Computed values

## Nb₃MoS₇Se [P3m1, trigonal]
PBE+D3(BJ) results
unit-cell parameter a: 3.281 angstrom
c-axis length: 23.98 angstrom
calculated density: 5.037 g/cm^3
mean NN distance: 2.459 angstrom
shortest Se–neighbor distance in the first coordination shell: 2.541 angstrom
longest center-to-vertex distance in the Se coordination polyhedron: 2.541 angstrom

## Cd₅HgTe₆ (cadmium mercury telluride) [C2/m, monoclinic], under 4 GPa
GGA-PBE results
unit-cell parameter a: 22.04 angstrom
cell length b: 4.209 angstrom
c-axis length: 7.388 angstrom
calculated density: 7.798 g/cm^3
mean NN distance: 2.893 angstrom
shortest Te–neighbor distance in the first coordination shell: 2.784 angstrom

## Ga2AlB3N6 [Amm2], at 6 GPa
PBE+D3(BJ) results
unit-cell parameter a: 5.895 angstrom
cell length b: 2.748 angstrom
c-axis length: 15.14 angstrom
calculated density: 3.831 g/cm^3
mean NN distance: 1.557 angstrom
shortest Al–neighbor distance in the first coordination shell: 1.695 angstrom

## Cs₂SnF₆ (cesium tin fluoride) [P-3m1, trigonal]
GGA-PBE results
unit-cell parameter a: 6.445 angstrom
c-axis length: 5.179 angstrom
calculated density: 4.444 g/cm^3
mean NN distance: 2.283 angstrom

## ordered W₀.₁₂₅Mo₀.₈₇₅ [P2/m, monoclinic]
GGA-PBE results
unit-cell parameter a: 2.742 angstrom
cell length b: 8.952 angstrom
c-axis length: 5.247 angstrom
calculated density: 11.20 g/cm^3
mean NN distance: 2.739 angstrom
conventional unit-cell parameter β: 100.0 degrees

## PbCaHf2O6 [P4/mmm], at 1.5 GPa
GGA-PBEsol results
unit-cell parameter a: 5.761 angstrom
c-axis length: 4.072 angstrom
calculated density: 8.603 g/cm^3
mean NN distance: 2.202 angstrom
shortest Ca–neighbor distance in the first coordination shell: 2.849 angstrom
longest center-to-vertex distance in the Ca coordination polyhedron: 2.881 angstrom

## ZrSi [F-43m], at 12 GPa
GGA-PBEsol results
unit-cell parameter a: 5.724 angstrom
calculated density: 4.225 g/cm^3
mean NN distance: 2.479 angstrom
mean distance between the zirconium site and the 4 closest atoms: 2.479 angstrom
expt.: ZrSi (FeB type, Pnma) at ambient pressure: density 5.65 g/cm³ (x-ray)

## LuV₄Sn₂ intermetallic [Pnnm, orthorhombic]
GGA-PBE results
unit-cell parameter a: 7.572 angstrom
cell length b: 7.621 angstrom
c-axis length: 4.558 angstrom

## Mn2Fe2CoNi3 [P4mm]
GGA-PBEsol results
unit-cell parameter a: 2.432 angstrom
c-axis length: 14.13 angstrom
calculated density: 9.072 g/cm^3
mean NN distance: 2.419 angstrom
shortest Fe–neighbor distance in the first coordination shell: 2.432 angstrom
longest center-to-vertex distance in the Fe coordination polyhedron: 2.497 angstrom

## ordered AlSe₀.₇₅S₀.₂₅ [P3m1, trigonal], -1.5% (0001) biaxial strain
PBE+D3(BJ) results
unit-cell parameter a: 3.629 angstrom
c-axis length: 16.25 angstrom
calculated density: 3.378 g/cm^3
mean NN distance: 2.402 angstrom
shortest S–neighbor distance in the first coordination shell: 2.335 angstrom
longest center-to-vertex distance in the S coordination polyhedron: 2.335 angstrom

## Ag₃CuCo₂Sn₂ intermetallic [Amm2, orthorhombic], under uniaxial strain of +1.5% in the [100] direction
GGA-PBEsol results
unit-cell parameter a: 4.571 angstrom
cell length b: 5.671 angstrom
c-axis length: 9.697 angstrom
calculated density: 9.809 g/cm^3
mean NN distance: 2.642 angstrom
shortest Co–neighbor distance in the first coordination shell: 2.397 angstrom

## SrZrCo₄Ge₄ (strontium zirconium cobalt germanide) [C2/m, monoclinic], +2.25% (010) biaxial strain
GGA-PBEsol results
unit-cell parameter a: 11.06 angstrom
cell length b: 3.821 angstrom
c-axis length: 7.965 angstrom
calculated density: 7.444 g/cm^3
mean NN distance: 2.440 angstrom
shortest Ge–neighbor distance in the first coordination shell: 2.284 angstrom